Computed values

Within r2SCAN, monoclinic Y4Ni2Ag5 [P2/m] is found to have a mean Bader charge (Y) of 1.63 e, a mean Bader charge (Ni) of -1.20 e and a mean Bader charge (Ag) of -0.83 e. Within r2SCAN, orthorhombic Sr6NiGa [Amm2] is found to have a formation energy of -0.07 eV/atom. Within r2SCAN, tetragonal Sc5Rh2PdIn2 [P4/mbm] is found to have a volume of 20.2 Å³/atom. Within r2SCAN, trigonal SrCa2N2 [P-3m1] is found to have a nearest neighbours (Ca–N) of 2.38 Å and a nearest neighbours (Sr–N) of 2.87 Å. Within r2SCAN, monoclinic K2VO2(PO4) [P21/c] is found to have an elastic constant (C46) of -2.9 GPa. Within r2SCAN, monoclinic PdPtAl2 [P21] is found to have a nearest neighbours (Pd–Al) of 2.57 Å and a nearest neighbours (Pt–Al) of 2.57 Å. Within r2SCAN, Mg2Ni3Ge [R-3m] is found to have a plasma frequency of 3.88 eV, a rms Fermi velocity of 4.54 ×10⁵ m/s, a resistivity times mean free path of 16.2 ×10⁻¹⁶ Ω m², a lowest plasma frequency of 2.88 eV, a highest plasma frequency of 5.36 eV and a resistivity times mean free path along best axis of 9.41 ×10⁻¹⁶ Ω m². La6IrPd5 [Immm] was studied in r2SCAN, where its mean Bader basin volume (La) equals 21.8 Å³, its mean Bader basin volume (Ir) equals 29.1 Å³ and its mean Bader basin volume (Pd) equals 26.5 Å³. Fe2Pt8Cu [C2/m] was studied in r2SCAN, where its plasma frequency equals 3.54 eV, its rms Fermi velocity equals 3.20 ×10⁵ m/s, its resistivity times mean free path equals 15.3 ×10⁻¹⁶ Ω m², its lowest plasma frequency equals 3.29 eV, its highest plasma frequency equals 3.70 eV and its resistivity times mean free path along best axis equals 13.8 ×10⁻¹⁶ Ω m². Within r2SCAN, BaMgRuGa2 [P4/mmm] is found to have a shear modulus of 37.6 GPa, a Young's modulus of 95.3 GPa, a Poisson ratio of 0.27, a density of 5.61 g/cm³, a hydrostatic bulk modulus of 68.2 GPa and a universal anisotropy index of 3.3. RbAmW2O8 [C2/c] was studied in r2SCAN, where its electron density of states mass equals 26 m_e, its effective density of conduction states at 300 K equals 3.4e+21 per cm³, its distance to the next conduction band of its spin equals 1.42 eV, its hole mass equals 42 m_e, its hole density of states mass equals 17 m_e and its effective density of valence states at 300 K equals 1.8e+21 per cm³. Within r2SCAN, monoclinic Yb2Cd(BO3)2 [C2/m] is found to have a nearest neighbours (B–O) of 1.36 Å, a nearest neighbours (Cd–O) of 2.27 Å and a nearest neighbours (Yb–O) of 2.45 Å.